First-principles data

crystal; space group; system; method; remark; result; measured
Ba2Ru3O9; I23, #197; (100) slab; r2SCAN; -; surface formation energy 0.96 J/m^2; -
BeZn3Al4Sb4Te4; R3m, #160; -; r2SCAN+rVV10; -; "ρ 4.86 g/cm³; energy relative to competing phases 25 meV atom⁻¹; E_coh per atom 3.17 eV per atom"; -
Nb2WO6; P42/mnm; -; optB86b-vdW; -; V/N 11.6 Å³ per atom; -
BeGa2GeN4; Pmn21, #31; -; HSE06; -; theoretical Eg^dir 4.01 eV; -
NiMnCr2O6; R3, #146; temperature: 300, mass of: Mn, mass: 72.6; Boltzmann equation in r2SCAN+U, with Mn's mass set to 72.6; without scattering by spins; "lattice thermal conductivity along the b axis at 300 K (BTE, r2SCAN+U) with the atomic mass of one element modified 25.92 W/(m K); lattice thermal conductivity along the c axis at 300 K (BTE, r2SCAN+U, one element's mass altered) 28.21 W/(m K)"; -
Y3Ga4Se; R-3m, #166; spin-orbit: if heavy; phonons alone in r2SCAN, at 300 K; -; "phonon-limited electrical resistivity at 300 K (r2SCAN, including any spin-orbit correction) 34.03 μΩ-cm; conduction-electron mean free path at 300 K calculated with r2SCAN plus any correction for spin-orbit interaction 8.0 nm"; -
G-type La2Si2O7; -; -; r2SCAN; -; E_f -3.48 eV per atom; -
W2Be5B4; Fmmm, #69; -; PBEsol; -; theoretical VBM–CBM gap 0.00 eV; -
BiSbTe4; P3m1, #156; temperature: 600, bands: hse06, carriers: holes, doping: 19; strained cells' levels (r2SCAN, without spin-orbit coupling); -; hole deformation potential Ξh 3.4 eV; -
zinc-blende ZnSe; F-43m, #216; temperature: 300, grain: 20; HSE06; -; "largest eigenvalue of the κl tensor at 300 K (HSE06 + BTE) 19.24 W/(m K); HSE06-BTE average κ_lat at 300 K with no isotope scattering 20.46 W/(m K); relative contribution of four-phonon processes to the scattering of heat-carrying modes at 300 K, from the Boltzmann transport equation with HSE06 15.8 %; phonon mean-free-path at a normalised accumulated thermal conductivity of 0.5 at 300 K (Peierls–Boltzmann equation, HSE06) 102.6 nm; κph(300 K) along a from HSE06 Boltzmann transport calculations 19.24 W/(m K); lattice thermal conductivity κb at 300 K from HSE06 BTE calculations 19.24 W/(m K)"; thermal conductivity = 18 W/(m K) (polycrystal, CVD)
LiHfPtTl; F-43m; -; r2SCAN+rVV10; -; "ρ 14.20 g/cm³; energy relative to competing phases 143 meV atom⁻¹; E_coh per atom 4.78 eV per atom"; -
spinel ZnSc2S4; -; (100) slab; r2SCAN; -; surface formation energy 0.60 J/m^2; -
Cs2NaP3O6S3; P213; -; r2SCAN; -; "modulus of rigidity 8 GPa; Young modulus 21 GPa"; -
ZnIn2Ga2As4Te; P1; -; r2SCAN+rVV10; -; E_f -0.39 eV per atom; -
ZrF4·3H2O; P-1, #2; (01-1) slab; r2SCAN+rVV10; -; surface formation energy 0.35 J/m^2; -
TlBi3; Pm-3m; -; r2SCAN+rVV10; -; E_f 0.12 eV per atom; -
HoTaF8; Cccm, #66; -; r2SCAN; -; V/N 16.6 Å³ per atom; -
Tc2Ru3C; P-6m2, #187; -; r2SCAN; -; theoretical VBM–CBM gap 0.00 eV; -
GaVO4; C2/m, #12; -; r2SCAN+U; -; ε(0) 36.1; -
Pb7Mn2Si6O21; R-3, #148; -; r2SCAN; -; V/N 14.5 Å³ per atom; -
Nb2ReO3; P4/mmm, #123; (001) slab; r2SCAN; -; electron work function 4.72 eV; -
MnPt3O4; Pm-3n, #223; -; r2SCAN+U; -; bulk modulus B 217 GPa; -
gamma-CsPbCl3; -; wavelength: 430, thickness: 500, diameter: 20, bias: 1.2, gap: HSE06, bands: semilocal; a photodiode's simulation (drift-diffusion, with HSE06's gap and AMSET on r2SCAN's bands); -; "photodetector bandwidth 13.33 GHz; QE at 430 nm 99 %; efficiency-bandwidth product 13.15 GHz; photocurrent density at saturation 2876.2 A/cm²"; -
SnTe; P63/mmc; -; r2SCAN+rVV10; -; magnetization M 0.00 Bohr magnetons per atom; -
Be4PoTe3; P-43m, #215; temperature: 300; r2SCAN+rVV10; -; c-axis phonon thermal conductivity κph at T = 300 K (Boltzmann transport equation, r²SCAN meta-GGA) 41.70 W/(m K); -
Sr2Bi2ZnTi3O12; C2, #5; -; r2SCAN; -; "modulus of rigidity 50 GPa; Young modulus 130 GPa"; -
Ru3PdIn4; Im-3m; -; r2SCAN+rVV10; -; bulk modulus B 179 GPa; -
TiNi3H; Pm-3m, #221; -; r2SCAN; -; magnetization M 0.19 Bohr magnetons per atom; -
LaInSb2; Pnma, #62; -; r2SCAN; -; "ρ 6.92 g/cm³; energy relative to competing phases 61 meV atom⁻¹; E_coh per atom 3.69 eV per atom; total DOS at the Fermi energy 0.25 per eV per atom"; -
AcAs; Fm-3m, #225; -; HSE06; -; "high-frequency dielectric constant ε∞ 12.65; frequency of the softest optical mode at the Brillouin-zone center 103 cm-1; maximum zone-center phonon frequency with LO-TO splitting 178 cm-1"; -
YNbB4; P6/mmm; -; r2SCAN; -; magnetization M 0.00 Bohr magnetons per atom; -
ScW2C3; P63/mmc, #194; -; PBEsol; -; V/N 10.9 Å³ per atom; -